Calculated properties

Within HSE06 on r2SCAN geometries, a Zn atom (bonded to 4 O; 3.92 Å from the defect) at interstitial H (charge -1; as a hydroxyl; nearest metals Ga at 2.4 Å, Zn at 2.4 Å, Zn at 2.8 Å, Zn at 3.0 Å and Zn at 3.1 Å) in amorphous Ga-Zn mixed oxide with a molar Ga-to-Zn ratio of 1:5 (remark: such values missed their lab check; a learned potential made the glass; metals trap two of the electrons, and in HSE06 such forms are almost never as stable as charge +1; includes a lasting rearrangement of the glass; the sign means little, as η is near 1) is found to have a C_Q (e²qQ/h) of ⁶⁷Zn of -17.9 MHz. A Zn atom (neighbours O at 1.84, 1.92 and 1.93 Å; nearest metal Zn at 2.79 Å; 2.15 Å from the defect) at an O vacancy (charge +2; the missing O was bonded to 2 In and 2 Zn; nearest metals Zn at 2.2 Å, In at 2.5 Å, Zn at 2.6 Å, In at 2.6 Å and Zn at 3.3 Å) in amorphous In-Zn oxide (In:Zn = 1:2) was studied in HSE06 on r2SCAN geometries (remark: such values missed their lab check; a learned potential made the glass), where its C_Q (e²qQ/h) of ⁶⁷Zn equals 51.1 MHz and its quadrupole asymmetry parameter η equals 0.53. Within LAK on r2SCAN geometries, a Zn atom (bonded to 4 O; 3.99 Å from the defect) at an O vacancy holding one H (charge +1; as H on metal; the missing O was bonded to 4 Zn; nearest metals Zn at 1.9 Å, Zn at 2.0 Å, Zn at 2.1 Å, Zn at 3.1 Å and Zn at 3.1 Å) in amorphous In-Zn oxide (In:Zn = 1:5) (remark: such values missed their lab check; a learned potential made the glass) is found to have a C_Q (e²qQ/h) of ⁶⁷Zn of -15.8 MHz. A Zn atom (bonded to 4 O; 3.12 Å from the defect) at interstitial H (charge -1; as a hydroxyl; nearest metals Zn at 2.5 Å, Zn at 2.6 Å, Zn at 2.7 Å, Zn at 2.7 Å and In at 2.9 Å) in amorphous In-Zn mixed oxide with a molar In-to-Zn ratio of 1:3 was studied in HSE06 on r2SCAN geometries (remark: such values missed their lab check; a learned potential made the glass; it may ionize in a larger cell; metals trap two of the electrons, and in HSE06 such forms are almost never as stable as charge +1; includes a lasting rearrangement of the glass), where its C_Q (e²qQ/h) of ⁶⁷Zn equals 24.6 MHz. Within HSE06 on r2SCAN geometries, a Zn atom (bonded to 5 O at 1.91 to 2.48 Å) in amorphous Ga-Zn mixed oxide with a molar Ga-to-Zn ratio of 1:2 (quenched sample no. 4, free of defects) (remark: such values missed their lab check; a learned potential made the glass) is found to have a C_Q (e²qQ/h) of ⁶⁷Zn of 34.6 MHz. Within HSE06 on r2SCAN geometries, a Zn atom (bonded to 4 O; 3.49 Å from the defect) at an O vacancy holding one H (charge +1; as H on metal; the missing O was bonded to 1 Ga and 2 Zn; nearest metals Zn at 1.8 Å, Ga at 1.8 Å, Ga at 2.8 Å, Zn at 2.9 Å and Zn at 3.4 Å) in amorphous In-Ga-Zn-O (In:Ga:Zn = 1:3:6) (remark: such values missed their lab check; a learned potential made the glass) is found to have a C_Q (e²qQ/h) of ⁶⁷Zn of 24.8 MHz. Within HSE06 on r2SCAN geometries, a Zn atom (bonded to 3 O and 1 H; to 4 O without the defect; 1.78 Å from the defect) at an O vacancy with one H 2.2 Å away (charge -1; as H on metal; the missing O was bonded to 2 In and 1 Zn; the metals nearest to the vacant site are In at 1.6 Å, In at 1.8 Å, Zn at 2.3 Å, In at 3.2 Å and In at 3.3 Å) in amorphous In-Zn oxide (In:Zn = 1:1) (remark: such values missed their lab check; a learned potential made the glass; the structure isn't a minimum in HSE06; it may ionize in a larger cell; metals trap two of the electrons, and in HSE06 such forms are almost never as stable as charge +1) is found to have a C_Q (e²qQ/h) of ⁶⁷Zn of 30.6 MHz. Within HSE06 on r2SCAN geometries, a Zn atom (bonded to 4 O at 1.88 to 2.21 Å) in amorphous Ga-Zn mixed oxide with a molar Ga-to-Zn ratio of 1:1 (quenched sample no. 3, free of defects) (remark: such values missed their lab check; a learned potential made the glass) is found to have a C_Q (e²qQ/h) of ⁶⁷Zn of -39.6 MHz. A Zn atom (bonded to 4 O; 3.82 Å from the defect) at an O vacancy (charge 0; the missing O was bonded to 2 In, 1 Ga and 1 Zn; nearest metals In at 1.7 Å, Zn at 1.9 Å, Ga at 2.1 Å, In at 2.7 Å and Zn at 3.7 Å) in amorphous In-Ga-Zn-O (In:Ga:Zn = 2:1:3) was studied in HSE06 on r2SCAN geometries (remark: such values missed their lab check; a learned potential made the glass), where its C_Q (e²qQ/h) of ⁶⁷Zn equals -22.9 MHz. Within HSE06 on r2SCAN geometries, a Zn atom (bonded to 4 O; 3.77 Å from the defect) at interstitial H (charge +1; as a hydroxyl; nearest metals In at 2.6 Å, In at 2.7 Å, In at 2.7 Å, Zn at 2.8 Å and In at 2.9 Å) in amorphous In-Zn oxide (In:Zn = 2:1) (remark: such values missed their lab check; a learned potential made the glass; includes a lasting rearrangement of the glass) is found to have a C_Q (e²qQ/h) of ⁶⁷Zn of 36.0 MHz.